At the r2SCAN level, Pt at the bcc Mo Σ13 (431)[-111] symmetric tilt boundary (one impurity atom per 1.01 nm²) (remark: this method missed its lab check) shows a segregation energy at the most stable site, relative to a substitutional site in bulk Mo (negative = favorable segregation) of -1.05 eV.